First-principles data

Formula  Symmetry  System  Functional  Remark  Result
Rh9Ti2Zn  P4/mmm  neutral Rh-site vacancy (site 3 of 4), supercell of 48 atoms  HISS  -  average DOS within approximately ±0.4 eV of the Fermi level 0.551 states/eV per atom
Hf2RhAl3  R-3m  -  HISS  -  average DOS within approximately ±0.4 eV of the Fermi level 0.476 states/eV per atom
Ca4GeS5  -  (100) film, about 9 Å thick (on the ordered crystal's own axes)  AM05  -  electron affinity 1.71 eV
ordered Ba0.5Ca0.5  P4/nmm  -  DFT-HSE06  -  calculated E_gap 0.00 eV
tantalum(IV) oxide  P2_1/c  (010) slab, film thickness 9.6 Å  optB88-vdW  -  ionization potential 4.78 eV
Ge7Sn5  P-4m2  B at the Ge position (site 4 of 4), 1-in-14 replacement  DFT-r2SCAN  -  substitutional energy 1.02 eV
4Hb-TaS2  P63/mmc  Gd substituting for Ta (site 2 of 2), 6.25% Gd  r²SCAN+D3(BJ)  doubtful: the cells may be in different spin or electronic states, so their differences needn't come from the stated change  average DOS within approximately ±0.4 eV of the Fermi level 0.426 states/eV per atom; spin polarization near E_F -5.80 %; total magnetization of the cell 9.869 μB
Cs2SrMgBi2  P-4m2  neutral Sr-on-Cs antisite, 24-atom cell  AM05  doubtful  total magnetization of the cell 0.110 μB; maximum local spin moment 0.006 μB
B6Ba2O12Pb  R-3  La at the Ba position, 1-in-4 replacement  DFT-PBEsol  -  substitutional energy 0.82 eV
ordered Cu2Zn0.5Cd0.5SnS4  C2  -  r²SCAN0  -  calculated E_gap 2.22 eV
BBaSe4Y  P2_1/m  Sr at the Ba position, 1-in-8 replacement  DFT-HSE06  -  calculated widest gap in the density of states around E_F 2.240 eV; calculated occupied-unoccupied gap 2.240 eV
Ba2MgO6Se  Fm-3m  (110) slab, film thickness 8.4 Å  DFT-HSE06  -  calculated minimum direct band gap 2.708 eV
gallium monosulfide  R-3m  Mo at the Ga position, 1-in-14 replacement  DFT-PBEsol  -  total magnetization of the cell 1 μB; maximum local spin moment 0.920 μB
CdSeTe2Zn2  Cm  As at the Te position (next to 2 Cd and 2 Zn), 1-in-12 replacement  DFT-HSE06  -  calculated widest gap in the density of states around E_F 1.403 eV; calculated occupied-unoccupied gap 0.000 eV
As2Ga2InP  Cm  neutral Ga-site vacancy (next to 2 As and 2 P), supercell of 36 atoms  DFT-r2SCAN  -  calculated widest gap in the density of states around E_F 0.853 eV; calculated occupied-unoccupied gap 0.000 eV
CrB-type scandium monosilicide  -  (100) slab, film thickness 4.0 Å  DFT (LDA)  -  average DOS within approximately ±0.2 eV of the Fermi level 0.741 states/eV per atom
Al3Nb12Sn  Pmmm  neutral Nb-site vacancy (site 3 of 5), supercell of 32 atoms  DFT-r2SCAN  -  mean outward NN displacement Δr around the defect 0.011 Å; largest displacement magnitude among host-lattice atoms 0.183 Å
Bi2NaO6Ru  R3  Se at the O position (3-fold site), 1-in-18 replacement  DFT-HSE06  -  average DOS within approximately ±0.4 eV of the Fermi level 0.243 states/eV per atom
Mn2NbS6  C2/m  2D sheet, N = 2 layers  rVV10  -  net magnetic moment μ 0.58 Bohr magnetons per atom
Zr2RuGa8  P4/mmm  Sn substituting for Ga (site 2 of 3), 1 in 32  r²SCAN+SOC  -  average DOS within approximately ±0.4 eV of the Fermi level 0.358 states/eV per atom
TiVMo2N4  P2/m  -  DFT-HSE06  -  average DOS within approximately ±0.4 eV of the Fermi level 0.318 states/eV per atom
BiGa2Sn2  P4/mbm  (100) slab, film thickness 12.8 Å  DFT-r2SCAN  -  mean nearest-neighbour distance 2.979 Å; film thickness t from the outermost nuclear positions 10.29 Å; shortest nearest-neighbor distance 2.637 Å
FeSbSe  P2_1/c  (001) slab, film thickness 11.3 Å  DFT-PBEsol  doubtful  electron affinity 4.48 eV
Pt  Fm-3m  Si substituting for Pt, 1 in 27  PET-OMAD-S (machine-learned potential)  -  substitutional energy -1.49 eV